Computed values

[LDA on r²SCAN+rVV10 geometries] ferroelectric o-phase (Pca21) Hf0.5Zr0.5O2 (001) layer between two grounded W (110) contacts, 8 cation planes thick, ordered alloy, bcc W strained to fit the film, abrupt single-domain model, polarization counted from cubic fluorite, with 1/2 O removed and 1/2 F added for each outermost cation at its top interface, polarized toward the top interface (remark: the same calculation in HSE06 missed its lab check): Φn (P pointing away from the interface) = 1.34 eV, electron barrier Φe at the interface with positive bound polarization charge = 1.40 eV, hole Schottky barrier height with polarization pointing away from the interface = 2.66 eV, EF − EV at the interface that the polarisation points towards = 2.59 eV
[spin-polarized r²SCAN+rVV10 on geometries relaxed without spin] wurtzite AlN(0001) film sandwiched between two V(110) electrodes under short-circuit boundary conditions, 8-cation-layer monodomain film, abrupt interfaces, body-centered cubic vanadium strained to match (remark: the same calculation in HSE06 missed its lab check): Φn (P pointing away from the interface) = 1.78 eV, electron barrier Φe at the interface with positive bound polarization charge = 2.90 eV, hole Schottky barrier height with polarization pointing away from the interface = 3.18 eV, EF − EV at the interface that the polarisation points towards = 2.06 eV